Calculated properties

rubidium lithium antimonide RbLi2Sb (space group Fm-3m)
functional: r²SCAN
conduction-band effective mass: 0.44 m_0

B3 Ga1 P4 (space group P-43m)
functional: PBE+SOC
conduction-band effective mass: 0.25 m_0

silver lead oxide Ag2PbO2 (space group C2/c)
functional: GGA-PBE
conduction-band effective mass: 0.58 m_0

Ba2InTaO6 (space group P4/mmm)
functional: r²SCAN
remark: doubtful
conduction-band effective mass: 0.48 m_0

Ge1 O1 P2 Si1 (space group Cc)
functional: GGA-PBEsol
conduction-band effective mass: 0.39 m_0

C2 Si1 Sn1 (space group P3m1), P3m1-type order, 38% pairs of dissimilar atoms
functional: PBE+D3
conduction-band effective mass: 0.40 m_0

magnesium lead sulfide MgPbS2 (space group R3m)
functional: GGA-PBE
conduction-band effective mass: 0.57 m_0

Ge1 S1 Se2 Te1 Zn3 (space group Pm)
functional: GGA-PBE
conduction-band effective mass: 0.31 m_0

Ge1 O4 Si1 (space group P63), +3% strain applied along the [0001] axis
functional: GGA-PBEsol
conduction-band effective mass: 0.54 m_0

CsCu2Cl3 (space group Cmcm), on the lattice of CsCu2Br3
functional: GGA-PBE
conduction-band effective mass: 0.47 m_0

Ge1 O6 S2 (space group P21/c)
functional: mBJ
conduction-band effective mass: 0.68 m_0

CaCH2O3Cl (space group C2/m)
functional: GGA-PBEsol
remark: doubtful
conduction-band effective mass: 3.60 m_0

cesium rubidium selenide CsRb3Se6 (space group Cm), under biaxial strain of -4.5% in the (001) plane
functional: GGA-PBEsol
conduction-band effective mass: 0.46 m_0

B4 MgO, under 3 GPa
functional: PW91
conduction-band effective mass: 0.36 m_0

half-Heusler TiCoSb (space group F-43m), at 2 GPa
functional: LDA+U+SOC
conduction-band effective mass: 1.68 m_0

indium gallium nitride InGa2N3 (space group I-4m2)
functional: LDA
conduction-band effective mass: 0.09 m_0

WMoS2Se2 (space group Cm), +3.6% uniaxial strain along [001], other dimensions held
functional: GGA-PBE
conduction-band effective mass: 0.97 m_0

Mn1 S3 Sb1 (space group R-3), (0001) in-plane biaxial strain of -2.4%, no out-of-plane cell relaxation
functional: r²SCAN+rVV10
conduction-band effective mass: 0.98 m_0

33R-SiC (space group R3m)
functional: mBJ
conduction-band effective mass: 0.50 m_0
lab value: SiC (phase not stated): electron mass = 0.6 m_e

HfZrSnS6 (space group P3m1)
functional: LAK
conduction-band effective mass: 0.66 m_0

Sc2GaAlO6 (space group P-6m2), +0.8% uniaxial strain along [0001]
functional: GGA-PBE
conduction-band effective mass: 0.56 m_0

open-framework Si (Si24)
functional: r²SCAN+rVV10
conduction-band effective mass: 0.29 m_0
lab value: Si (phase not stated): electron mass = 0.19 m_e (lowest value of the anisotropic mass)

strontium hafnium oxide Sr4Hf3O10 (space group I4/mmm)
functional: r²SCAN
conduction-band effective mass: 0.51 m_0

Ba2LaNbO6 (space group C2/m)
functional: GGA-PBEsol
conduction-band effective mass: 0.77 m_0